formula & symmetry & functional & remark & result \\
\hline
KHCO3 & P2_1/c, monoclinic & r2SCAN+rVV10 & - & ω_max 3003 cm⁻¹; highest Γ-point LO phonon wavenumber 3003 cm⁻¹; average phonon frequency ⟨ω⟩ 716 cm⁻¹; Debye temp. (from avg. phonon frequency) 1374 K; width of the widest forbidden frequency range between phonon bands 1016 cm⁻¹; zero-point energy 133.2 meV/atom \\
Ag2MgGeS4 & Pmn21 & r2SCAN & - & ω_max 420 cm⁻¹; highest Γ-point LO phonon wavenumber 417 cm⁻¹; average phonon frequency ⟨ω⟩ 199 cm⁻¹; Debye temp. (from avg. phonon frequency) 381 K; width of the widest forbidden frequency range between phonon bands 24 cm⁻¹; zero-point energy 37.0 meV/atom \\
La2NHTe & I-4m2, tetragonal & r2SCAN & - & ω_max 1037 cm⁻¹; highest Γ-point LO phonon wavenumber 1029 cm⁻¹; average phonon frequency ⟨ω⟩ 333 cm⁻¹; Debye temp. (from avg. phonon frequency) 640 K; width of the widest forbidden frequency range between phonon bands 331 cm⁻¹; zero-point energy 62.0 meV/atom \\
SrCo2Ge2 & I4/mmm & r2SCAN & - & ω_max 272 cm⁻¹; average phonon frequency ⟨ω⟩ 171 cm⁻¹; Debye temp. (from avg. phonon frequency) 327 K; width of the widest forbidden frequency range between phonon bands 0 cm⁻¹; zero-point energy 31.7 meV/atom; specific isochoric heat capacity cv at T = 298 K 0.334 J/g·K \\
Sn(IO3)4 & P-1, triclinic & r2SCAN+rVV10 & - & ω_max 882 cm⁻¹; highest Γ-point LO phonon wavenumber 881 cm⁻¹; average phonon frequency ⟨ω⟩ 349 cm⁻¹; Debye temp. (from avg. phonon frequency) 670 K; width of the widest forbidden frequency range between phonon bands 93 cm⁻¹; zero-point energy 64.9 meV/atom \\
LiMnO(AsO4) & P-1, triclinic & r2SCAN+U & - & ω_max 908 cm⁻¹; average phonon frequency ⟨ω⟩ 422 cm⁻¹; Debye temp. (from avg. phonon frequency) 810 K; width of the widest forbidden frequency range between phonon bands 10 cm⁻¹; zero-point energy 78.5 meV/atom; specific isochoric heat capacity cv at T = 298 K 0.651 J/g·K \\
GdTa7O19 & P-6c2, hexagonal & r2SCAN & - & ω_max 992 cm⁻¹; average phonon frequency ⟨ω⟩ 376 cm⁻¹; Debye temp. (from avg. phonon frequency) 721 K; width of the widest forbidden frequency range between phonon bands 33 cm⁻¹; zero-point energy 69.9 meV/atom; specific isochoric heat capacity cv at T = 298 K 0.291 J/g·K \\
Sc4V2O9 & P-3c1 & r2SCAN+U & - & ω_max 705 cm⁻¹; average phonon frequency ⟨ω⟩ 361 cm⁻¹; Debye temp. (from avg. phonon frequency) 693 K; width of the widest forbidden frequency range between phonon bands 0 cm⁻¹; zero-point energy 67.1 meV/atom; specific isochoric heat capacity cv at T = 298 K 0.676 J/g·K \\
CaSnRuO6 & P-31c, trigonal & r2SCAN & may be too low, without LO-TO splitting & ω_max 686 cm⁻¹ \\
Ga3O3(AsO4) & R3m, rhombohedral & r2SCAN & - & ω_max 1007 cm⁻¹; highest Γ-point LO phonon wavenumber 1007 cm⁻¹; average phonon frequency ⟨ω⟩ 405 cm⁻¹; Debye temp. (from avg. phonon frequency) 776 K; width of the widest forbidden frequency range between phonon bands 103 cm⁻¹; zero-point energy 75.3 meV/atom \\
LaY3V4O16 & C222, orthorhombic & r2SCAN & - & ω_max 963 cm⁻¹; highest Γ-point LO phonon wavenumber 960 cm⁻¹; average phonon frequency ⟨ω⟩ 384 cm⁻¹; Debye temp. (from avg. phonon frequency) 736 K; width of the widest forbidden frequency range between phonon bands 262 cm⁻¹; zero-point energy 71.3 meV/atom \\
YSiBO5 & P31 & r2SCAN & - & ω_max 1185 cm⁻¹; highest Γ-point LO phonon wavenumber 1170 cm⁻¹; average phonon frequency ⟨ω⟩ 537 cm⁻¹; Debye temp. (from avg. phonon frequency) 1031 K; width of the widest forbidden frequency range between phonon bands 32 cm⁻¹; zero-point energy 99.9 meV/atom \\
PrBS3 & Pna2_1, orthorhombic & r2SCAN & - & ω_max 891 cm⁻¹; highest Γ-point LO phonon wavenumber 891 cm⁻¹; average phonon frequency ⟨ω⟩ 297 cm⁻¹; Debye temp. (from avg. phonon frequency) 569 K; width of the widest forbidden frequency range between phonon bands 351 cm⁻¹; zero-point energy 55.2 meV/atom \\
Sr3AlAs3 & Cmce, orthorhombic & r2SCAN+rVV10 & - & ω_max 358 cm⁻¹; highest Γ-point LO phonon wavenumber 358 cm⁻¹; average phonon frequency ⟨ω⟩ 147 cm⁻¹; Debye temp. (from avg. phonon frequency) 282 K; width of the widest forbidden frequency range between phonon bands 82 cm⁻¹; zero-point energy 27.3 meV/atom \\
antifluorite Na2Se & - & r2SCAN+rVV10 & - & ω_max 234 cm⁻¹; highest Γ-point LO phonon wavenumber 225 cm⁻¹; average phonon frequency ⟨ω⟩ 146 cm⁻¹; Debye temp. (from avg. phonon frequency) 279 K; width of the widest forbidden frequency range between phonon bands 0 cm⁻¹; zero-point energy 27.1 meV/atom \\
PrZnSbO & P4/nmm & r2SCAN & - & ω_max 509 cm⁻¹; highest Γ-point LO phonon wavenumber 504 cm⁻¹; average phonon frequency ⟨ω⟩ 183 cm⁻¹; Debye temp. (from avg. phonon frequency) 350 K; width of the widest forbidden frequency range between phonon bands 87 cm⁻¹; zero-point energy 34.0 meV/atom \\